| Compound | Space group | Case | Method | Remark | Result | experiment |
|---|---|---|---|---|---|---|
| orthorhombic BrCsF₂ | Pnnm, no. 58 | - | PET-MAD-S 1.6 (machine-learned potential) | - | average volume per atom 27.9 Å^3/atom | - |
| monoclinic Ag₄GeSiTe₆ | Cm, no. 8 | - | r2SCAN+rVV10 | - | ΔEf -0.04 eV/atom | - |
| trigonal O₂Pt | P3̄m1, no. 164 | fixed NiO₂ cell | HSE06+D3 | - | lowest optical-branch frequency at the BZ center (negative for an imaginary mode) 630.6 cm^-1 | - |
| TiPd7 | I4/mmm | -1.2% biaxial strain in the (100) plane | r2SCAN | - | lowest optical-branch frequency at the BZ center (negative for an imaginary mode) 102.7 cm^-1 | - |
| trigonal GeS₆Se₂Sn₃ | P3m1, no. 156 | - | r2SCAN+rVV10 | - | CBM effective mass 0.42 m_0 | - |
| orthorhombic RuSi₂Zr₂ | Immm, no. 71 | - | PET-OMat-S (machine-learned potential) | - | average volume per atom 16.8 Å^3/atom | - |
| triclinic AlGaHgSeTe₃ | P1, no. 1 | - | HSE06 | - | calculated band gap 1.85 eV | - |
| VGaF6 | R-3 | +2.25% biaxial strain in the (0001) plane | r2SCAN | - | average volume per atom 12.4 Å^3/atom | - |
| monoclinic BaGa₄In₄Sr₃ | Pm, no. 6 | - | HSE06 | - | average volume per atom 27.5 Å^3/atom | - |
| monoclinic Al₃As₄BiGa₂InSb | Cm, no. 8 | - | MACE-MPA-0 (machine-learned potential) | - | speed of sound (shear waves, polycrystal) 2.214 km/s; Debye characteristic temperature from elastic data 245.1 K | - |
| ZnIn2SnO6 | R3 | +1.2% uniaxial strain along [0001] | v2-sregTM | - | calculated lowest direct band-gap energy E_dir 1.552 eV | - |
| cubic AuCo₄Sc | F4̄3m, no. 216 | - | SevenNet-l3i5 (machine-learned potential) | - | ΔEf -0.21 eV/atom | - |
| orthorhombic BaO₃Ti | - | - | HISS | - | calculated lowest direct band-gap energy E_dir 4.904 eV | BaO3Ti (P4mm): smallest direct gap 3.05 eV (298 K, optical absorption) |
| trigonal Mo₂Se₆Ti | P3m1, no. 156 | - | r2SCAN+D3(BJ) | - | lowest optical-branch frequency at the BZ center (negative for an imaginary mode) 21.37 cm^-1 | - |
| orthorhombic LaNaPbSeTe₂ | Cmcm, no. 63 | - | PBEsol | - | average volume per atom 30.2 Å^3/atom | - |
| chalcopyrite GeMgP₂ | - | - | r2SCAN | - | average volume per atom 22.0 Å^3/atom | - |
| tetragonal BrI₂Li₃ | I4/mmm, no. 139 | - | PBEsol | - | average volume per atom 24.0 Å^3/atom | - |
| monoclinic S₂Se₄TeZn₇ | Cm, no. 8 | - | PET-OMAD-S (machine-learned potential) | - | K0 63 GPa | - |
| hexagonal Hf₅S₆Ti | P6̄2m, no. 189 | - | r2SCAN | - | density of electronic states g(E) within roughly 0.4 eV on either side of the Fermi level 0.129 states/eV per atom; maximum zone-centre vibrational frequency of the computational cell 360.8 cm^-1; E_mix (ref. TiS and HfS, both P6̄m2) 5.904 meV atom⁻¹ | - |
| orthorhombic GaTaV | Imma, no. 74 | (100) plane strained biaxially by +1% | MACE-MPA-0 (machine-learned potential) | without LO-TO splitting | top zone-centre optical mode 284 cm^-1 | - |
| tetragonal CdCu₂PbTe₄ | I4̄2m, no. 121 | - | PBEsol | - | c33 62.06 GPa; c44 21.23 GPa; isotropic Poisson ratio (VRH) 0.352; polycrystalline longitudinal sound velocity 3.244 km/s; speed of sound (shear waves, polycrystal) 1.552 km/s; Debye characteristic temperature from elastic data 166.7 K | - |
| monoclinic Al₃GaP₃Sb | Cm, no. 8 | - | PBEsol | - | average volume per atom 22.3 Å^3/atom | - |
| trigonal I₆PbTlY | P312, no. 149 | - | LDA | - | hole conductivity effective mass (directional harmonic mean) 1.114 m_0 | - |
| PbNbNO2 | I4cm | - | PBEsol | - | ΔEf -1.54 eV/atom | - |
| orthorhombic RhTi | Cmcm, no. 63 | fixed VRh cell | r2SCAN | - | electron-phonon coupling parameter 0.548; mean free path le of conduction electrons at 300 K 5.307 nm | - |
| tetragonal MgNOSc | P4/mmm, no. 123 | uniaxially strained by +1.2% along [001] | PBEsol on HSE06 bands+SOC | - | 300 K mobility of holes averaged over directions perpendicular to the stress 450.2 cm² V⁻¹ s⁻¹ | - |
| rhombohedral BGaTa₂ | R3m, no. 160 | - | TM | - | ΔEf -0.52 eV/atom | - |
| Zn2TiSnO6 | R3 | - | HSE06 | - | calculated band gap 4.47 eV | - |
| hexagonal GeMn₂ | P6₃/mmc, no. 194 | (0001) plane strained biaxially by +1% | HSE06 | doubtful | average volume per atom 16.9 Å^3/atom | - |
| AgGaTeS | I212121 | - | LDA | doubtful: it includes the strain energy of another functional's geometry | E_mix (ref. AgGaS₂ and AgGaTe₂, both I4̄2d) 37.95 meV atom⁻¹ | - |
| tetragonal BaSe₂Te | P4mm, no. 99 | (001) plane strained biaxially by +1% | PET-OMAD-S (machine-learned potential) | - | average volume per atom 30.6 Å^3/atom | - |
| cubic AgSbSn | F4̄3m, no. 216 | uniaxially strained by +2.25% along [001] | PBEsol+D3(BJ) | - | average volume per atom 24.6 Å^3/atom | - |